Calculated properties

Q: What does binary-encounter-Bethe (BEB) theory on G0W0 levels//ωB97X-D3(BJ) give for gaseous Sr(allyl) (name: (allyl)strontium) (remark: not checked against measurements)?
A: The total electron-impact ionization cross section at 50 eV is 14.2 Å², the total electron-impact ionization cross section at 70 eV is 13.8 Å², the total electron-impact ionization cross section at 100 eV is 12.6 Å², the total electron-impact ionization cross section at 200 eV is 9.19 Å², the total electron-impact ionization cross section at 500 eV is 5.10 Å² and the total electron-impact ionization cross section at 1000 eV is 3.02 Å².

Q: What does binary-encounter-Bethe (BEB) theory on G0W0 levels//ωB97X-D3(BJ) give for gaseous MoO(OMe) (name: methoxooxomolybdenum) (remark: not checked against measurements)?
A: The total electron-impact ionization cross section at 50 eV is 11.0 Å², the total electron-impact ionization cross section at 70 eV is 11.8 Å², the total electron-impact ionization cross section at 100 eV is 11.7 Å², the total electron-impact ionization cross section at 200 eV is 9.59 Å², the total electron-impact ionization cross section at 500 eV is 5.81 Å² and the total electron-impact ionization cross section at 1000 eV is 3.57 Å².

Q: What does binary-encounter-Bethe (BEB) theory on Hartree-Fock orbitals with an ωB97M-V threshold give for gaseous Te(NH2)(NEt2) (name: amido(diethylamido)tellurium) (remark: not checked against measurements)?
A: The total electron-impact ionization cross section at 50 eV is 19.2 Å², the total electron-impact ionization cross section at 70 eV is 20.1 Å², the total electron-impact ionization cross section at 100 eV is 19.4 Å², the total electron-impact ionization cross section at 200 eV is 15.2 Å², the total electron-impact ionization cross section at 500 eV is 8.80 Å² and the total electron-impact ionization cross section at 1000 eV is 5.31 Å².

Q: What does binary-encounter-Bethe (BEB) theory on G0W0 levels//ωB97X-D3(BJ) give for gaseous BMe2(AsH3) (name: (arsine)dimethylboron) (remark: not checked against measurements)?
A: The total electron-impact ionization cross section at 50 eV is 14.8 Å², the total electron-impact ionization cross section at 70 eV is 15.0 Å², the total electron-impact ionization cross section at 100 eV is 14.1 Å², the total electron-impact ionization cross section at 200 eV is 10.6 Å², the total electron-impact ionization cross section at 500 eV is 5.95 Å² and the total electron-impact ionization cross section at 1000 eV is 3.55 Å².

Task: estimate the binary-encounter-Bethe (BEB) theory on G0W0 levels//ωB97X-D3(BJ) result for gaseous Si(NEt2)2 (name: bis(diethylamido)silicon) (remark: not checked against measurements).
Answer: total electron-impact ionization cross section at 50 eV 31.0 Å², total electron-impact ionization cross section at 70 eV 32.5 Å², total electron-impact ionization cross section at 100 eV 31.3 Å², total electron-impact ionization cross section at 200 eV 24.5 Å², total electron-impact ionization cross section at 500 eV 14.2 Å² and total electron-impact ionization cross section at 1000 eV 8.54 Å²

Q: What does binary-encounter-Bethe (BEB) theory on G0W0 levels//ωB97X-D3(BJ) give for gaseous IrMe (name: methyliridium) (remark: not checked against measurements)?
A: The total electron-impact ionization cross section at 50 eV is 10.9 Å², the total electron-impact ionization cross section at 70 eV is 11.1 Å², the total electron-impact ionization cross section at 100 eV is 10.6 Å², the total electron-impact ionization cross section at 200 eV is 8.31 Å², the total electron-impact ionization cross section at 500 eV is 4.85 Å² and the total electron-impact ionization cross section at 1000 eV is 2.93 Å².

Task: estimate the binary-encounter-Bethe (BEB) theory on G0W0 levels//ωB97X-D3(BJ) result for gaseous MoO(NMe2)2 (name: bis(dimethylamido)oxomolybdenum) (remark: not checked against measurements).
Answer: total electron-impact ionization cross section at 50 eV 23.5 Å², total electron-impact ionization cross section at 70 eV 24.8 Å², total electron-impact ionization cross section at 100 eV 24.1 Å², total electron-impact ionization cross section at 200 eV 19.3 Å², total electron-impact ionization cross section at 500 eV 11.4 Å² and total electron-impact ionization cross section at 1000 eV 6.90 Å²

Q: What does binary-encounter-Bethe (BEB) theory on G0W0 levels//ωB97X-D3(BJ) give for gaseous In(NMe2)3 (name: tris(dimethylamido)indium) (remark: not checked against measurements)?
A: The total electron-impact ionization cross section at 50 eV is 29.4 Å², the total electron-impact ionization cross section at 70 eV is 31.1 Å², the total electron-impact ionization cross section at 100 eV is 30.3 Å², the total electron-impact ionization cross section at 200 eV is 24.2 Å², the total electron-impact ionization cross section at 500 eV is 14.3 Å² and the total electron-impact ionization cross section at 1000 eV is 8.73 Å².

Task: estimate the binary-encounter-Bethe (BEB) theory on G0W0 levels//ωB97X-D3(BJ) result for gaseous ZrCl (name: zirconium monochloride) (remark: not checked against measurements; a ground state's spin is unsure).
Answer: total electron-impact ionization cross section at 50 eV 10.7 Å², total electron-impact ionization cross section at 70 eV 10.5 Å², total electron-impact ionization cross section at 100 eV 9.73 Å², total electron-impact ionization cross section at 200 eV 7.25 Å², total electron-impact ionization cross section at 500 eV 4.07 Å² and total electron-impact ionization cross section at 1000 eV 2.42 Å²

Q: What does binary-encounter-Bethe (BEB) theory on Hartree-Fock orbitals with an ωB97M-V threshold give for gaseous Pd(MeCp)(allyl) (name: (allyl)(methylcyclopentadienyl)palladium) (remark: not checked against measurements)?
A: The total electron-impact ionization cross section at 50 eV is 24.8 Å², the total electron-impact ionization cross section at 70 eV is 26.3 Å², the total electron-impact ionization cross section at 100 eV is 25.7 Å², the total electron-impact ionization cross section at 200 eV is 20.6 Å², the total electron-impact ionization cross section at 500 eV is 12.2 Å² and the total electron-impact ionization cross section at 1000 eV is 7.45 Å².

Task: estimate the binary-encounter-Bethe (BEB) theory on G0W0 levels//ωB97X-D3(BJ) result for gaseous HfCpMe (name: (cyclopentadienyl)(methyl)hafnium) (remark: not checked against measurements; spin-contaminated).
Answer: total electron-impact ionization cross section at 50 eV 21.5 Å², total electron-impact ionization cross section at 70 eV 21.9 Å², total electron-impact ionization cross section at 100 eV 20.8 Å², total electron-impact ionization cross section at 200 eV 15.9 Å², total electron-impact ionization cross section at 500 eV 9.15 Å² and total electron-impact ionization cross section at 1000 eV 5.50 Å²

Task: estimate the binary-encounter-Bethe (BEB) theory on G0W0 levels//ωB97X-D3(BJ) result for gaseous YH2 (name: yttrium dihydride) (remark: not checked against measurements).
Answer: total electron-impact ionization cross section at 50 eV 7.42 Å², total electron-impact ionization cross section at 70 eV 7.14 Å², total electron-impact ionization cross section at 100 eV 6.46 Å², total electron-impact ionization cross section at 200 eV 4.69 Å², total electron-impact ionization cross section at 500 eV 2.59 Å² and total electron-impact ionization cross section at 1000 eV 1.54 Å²